Computed values

| formula | space group | system | functional | result |
|---|---|---|---|---|
| Al1 Sb1 | F-43m | Al-site Si in the core of the 30° Al-core Shockley partial, Burgers vector 1/6⟨112⟩, line along ⟨110⟩, glide plane (111), core structure: glide set, with its core atoms paired along the line, one defect per 17.5 Å of line | r²SCAN | dNN(Si) at the dislocation core, q = +1 2.58 angstrom; Löwdin charge on Si at the dislocation core in charge state +1 -0.03 e; core-centre distance of the minimum-energy site, charge +1 0.6 angstrom; excess Voronoi volume of its most stable site in the clean dislocation core, for charge state +1 -2.9 % |
| C1 Si1 | P63mc | Si substituting for C at the Si-core vacancy-type Frank partial dislocation, 4H polytype, b = 1/4[0001], line direction ⟨11-20⟩, fault plane (0001), lowest-energy core found, one defect every 12.3 Å along the line | r²SCAN | dNN(Si) at the dislocation core, q = 0 2.22 angstrom; Löwdin charge on Si at the dislocation core in charge state 0 -0.15 e; core-centre distance of the minimum-energy site, charge 0 2.6 angstrom; excess Voronoi volume of its most stable site in the clean dislocation core, for charge state 0 19.3 % |